DFT results

According to r2SCAN, a (110)-oriented surface of C49 ZrSi₂ (7.1 Å slab) (remark: doubtful: it includes the strain energy of another functional's geometry) has a surface energy of 1.92 J/m².
At the PBE level, a (11-20)-oriented surface of Cr₃TaCN₃ [P3m1] (6.9 Å slab) (remark: doubtful: it includes the strain energy of another functional's geometry) shows a surface energy of 2.35 J/m².
According to PBEsol, a (001)-oriented surface of MnP-type NiSi [Pnma] (13.8 Å slab) has a surface energy of 2.12 J/m².
At the LDA level, a (11-20)-oriented surface of MgZnO₂ [P3m1] (4.9 Å slab) (remark: doubtful: it includes the strain energy of another functional's geometry) shows a surface energy of 1.46 J/m².
At the PBEsol level, the (100) surface of SiC [Ama2] (7.2 Å film) shows a surface energy of 0.79 J/m². Experiment gives SiC (phase not stated) a mean surface energy of 2.8 J/m² (ceramic).
At the SevenNet-l3i5 (machine-learned potential) level, a (010)-oriented surface of Co₂Ag₂Al₃ [Cm] (4.3 Å slab) shows a surface energy of 1.57 J/m².
According to PET-OMat-S+D3(BJ) (machine-learned potential), a (010)-oriented surface of Al₄PAs₃ [Cm] (4.0 Å slab) has a surface energy of 0.82 J/m².
At the r2SCAN level, a (110)-oriented surface of TiVGe₂Si₂ [F222] (10.3 Å slab) shows a surface energy of 2.05 J/m².
At the SevenNet-l3i5 (machine-learned potential) level, a (100)-oriented surface of BaCoNiAs₂ [I-4m2] (7.9 Å slab) shows a surface energy of 0.46 J/m².
At the MACE-MPA-0 (machine-learned potential) level, a (110)-oriented surface of IrCoAl₂ [Fm-3m] (12.4 Å slab) shows a surface energy of 1.95 J/m².
At the PBE level, a (11-20)-oriented surface of YScAlN₃ [P3m1] (4.8 Å slab) (remark: doubtful: it includes the strain energy of another functional's geometry) shows a surface energy of 2.45 J/m².
At the PBE level, a (11-20)-oriented surface of MnNiSeTe [P3m1] (7.8 Å slab) (remark: doubtful) shows a surface energy of 0.18 J/m².
According to PBEsol, a (110)-oriented surface of B2 ScCd (9.9 Å slab) has a surface energy of 1.30 J/m².
According to PBEsol, a (11-20)-oriented surface of Ge₂SiC [P3m1] (3.5 Å slab) has a surface energy of 0.49 J/m².
At the r2SCAN level, a (100)-oriented surface of Sr₂ZrTiO₆ [I4/m] (5.7 Å slab) shows a surface energy of 1.08 J/m².
According to PBEsol, the (110) surface of CoCuAl2 [P4/mmm] (4.0 Å film) has a surface energy of 1.84 J/m².